Calculated properties

compound	space group	case	theory	remark	change in volume [%]
Al3NAs2	I-4m2	at 16 GPa	r2SCAN	-	-12.14
ordered GaP0.25As0.25Sb0.5	R3m	at 3 GPa	r2SCAN	-	-4.245
Ba3Ca3Bi2SbH3	R32	at 8 GPa	HSE06	-	-16.23
4H-zinc monosulfide	-	at 2.5 GPa	r2SCAN	-	-2.907
InGaZnO4 (indium gallium zinc oxide)	R3m	at 2.5 GPa	r2SCAN	-	-1.335
Ga2AlP2Sb	P3m1	at 1.5 GPa	r2SCAN	-	-1.935
Al3P2As	P-4m2	at 4 GPa	r2SCAN	-	-4.171
Ni3In2Se2	R-3m	at 16 GPa	r2SCAN	-	-12.72
PSF3	Pmn21	at 1.5 GPa	HSE06+D3	doubtful: two programs disagree under rVV10	-13.27
WFe2Ni	P4/mmm	at 7.5 GPa	r2SCAN	-	-2.999
TiS2 (titanium disulphide)	P42/mnm	at 4 GPa	r2SCAN	-	-3.963
Ag2ZnPbTe4	I-42m	at 4 GPa	r2SCAN	-	-7.604
SrMgZnGa2	I-4m2	at 1 GPa	r2SCAN	-	-1.877
ordered Sc0.5Ga0.5N	R-3m	at 5 GPa	r2SCAN	-	-2.128
Al4N3P	P3m1	at 3 GPa	r2SCAN	-	-1.815
ordered Mg0.5Cd0.5S0.5Se0.5	P3m1	at 3 GPa	PBEsol	-	-4.810
ordered AlP0.5Sb0.5	R3m	at 2 GPa	r2SCAN	-	-2.724
V3Cu2	I4/mmm	at 6 GPa	r2SCAN	-	-2.953
Mg2AuGaSe4	I-42m	at 6 GPa	HSE06	-	-8.534
Cu2Sb-type manganese aluminum germanide	P4/nmm	at 15 GPa	r2SCAN	-	-9.748
MgGa2SiN4	I-42m	at 3 GPa	r2SCAN	-	-1.489
TiCoAgCu	P4mm	at 6 GPa	r2SCAN	-	-3.735
As2O3 (arsenious oxide)	P31c	at 5 GPa	r2SCAN	-	-16.09
alpha-lithium iodate	-	at 5 GPa	r2SCAN	-	-9.786
ZrMoN	P4/nmm	at 12 GPa	r2SCAN	-	-4.211
ordered SnSi1.5Ge0.5C2	R3m	at 1.5 GPa	r2SCAN	-	-1.034
InGaN2	P-4m2	at 15 GPa	r2SCAN	-	-7.427
CoNi2Ga3	P4/mmm	at 6 GPa	r2SCAN	-	-2.999